DFT results

TlI-type SnS | the RPA on formation and cohesion (on r2SCAN's orbitals) | cohesive energy by the RPA: 3.53 eV per atom; vs lab value: SnS (Pnma): cohesive energy = 682 kJ/mol, or 3.53 eV per atom (heats of formation)
As2 S5 (Fdd2, no. 43) | the RPA on formation and cohesion (on r2SCAN's orbitals) | cohesive energy by the RPA: 2.84 eV per atom | formation energy by the RPA: -0.08 eV per atom; vs lab value: As2 S5 (amorphous): formation enthalpy = -34.76 kcal/mol (298 K)
B2 Mo2 O9 (C2, no. 5) | the RPA on formation and cohesion (on r2SCAN's orbitals) | cohesive energy by the RPA: 5.60 eV per atom | formation energy by the RPA: -2.07 eV per atom
Al1 O6 Ta1 Ti1 (P321, no. 150) | the RPA on formation and cohesion (on r2SCAN's orbitals) | cohesive energy by the RPA: 6.59 eV per atom
Fe1 Te1 Ti1 (F4̄3m, no. 216) | the RPA on formation and cohesion (on r2SCAN's orbitals) | cohesive energy by the RPA: 4.19 eV per atom
C2 Co1 Y1 (Amm2, no. 38) | the RPA on formation and cohesion (on r2SCAN's orbitals) | cohesive energy by the RPA: 6.09 eV per atom
Ti3W5Ru2 (P4/mmm) | the RPA on formation and cohesion (on r2SCAN's orbitals) | cohesive energy by the RPA: 7.22 eV per atom
Al2 S3 (Pnma, no. 62) | the RPA on formation and cohesion (on r2SCAN's orbitals) | cohesive energy by the RPA: 4.28 eV per atom | formation energy by the RPA: -1.35 eV per atom; vs lab value: Al2 S3 (P61): cohesive energy = 4.59 eV per atom (heats of formation), formation enthalpy = -172.9 kcal/mol (298 K, combustion microbomb calorimetry)
N1 O2 Y1 Zr1 (P6₃cm, no. 185) | the RPA on formation and cohesion (on r2SCAN's orbitals) | cohesive energy by the RPA: 7.09 eV per atom
As2 Se1 Te2 (R3̄m, no. 166) | the RPA on formation and cohesion (on r2SCAN's orbitals) | cohesive energy by the RPA: 2.53 eV per atom | formation energy by the RPA: -0.04 eV per atom
O7 Y2 Zr2 (P1, no. 1) | the RPA on formation and cohesion (on r2SCAN's orbitals) | cohesive energy by the RPA: 7.22 eV per atom
Se1 Te2 Zn3 (Cc, no. 9) | the RPA on formation and cohesion (on r2SCAN's orbitals) | cohesive energy by the RPA: 2.38 eV per atom | formation energy by the RPA: -0.69 eV per atom
Mo1 Os3 Ti4 (Im3̄m, no. 229) | the RPA on formation and cohesion (on r2SCAN's orbitals) | cohesive energy by the RPA: 6.87 eV per atom
InAl3S6 (P31) | the RPA on formation and cohesion (on r2SCAN's orbitals) | cohesive energy by the RPA: 4.03 eV per atom
B2 C5 Li1 N1 (Amm2, no. 38) | the RPA on formation and cohesion (on r2SCAN's orbitals) | cohesive energy by the RPA: 6.26 eV per atom | formation energy by the RPA: -0.38 eV per atom
Li1 O2 Sc1 (R3̄m, no. 166) | the RPA on formation and cohesion (on r2SCAN's orbitals) | cohesive energy by the RPA: 5.80 eV per atom | formation energy by the RPA: -3.23 eV per atom
Ge1 In3 Pd4 (Im3̄m, no. 229) | the RPA on formation and cohesion (on r2SCAN's orbitals) | cohesive energy by the RPA: 3.68 eV per atom